We ran vdW-DF-cx on hexagonal intermetallic SrMgAl$_{4}$ (P6/mmm) (uniaxial [11-20] strain of +2%) (remark: doubtful: the k-mesh, or the interpolation on it, may be too coarse) and found that its strain energy per atom is 1.239 meV/atom and its axial stress under uniaxial loading (tensile positive) is 1.280 GPa.
We ran r2SCAN on monoclinic PbSnMg$_{2}$S$_{2}$Se$_{2}$ (Cm) (uniaxial [001] strain of -1%) and found that its strain energy per atom is 0.438 meV/atom and its axial stress under uniaxial loading (tensile positive) is -0.594 GPa.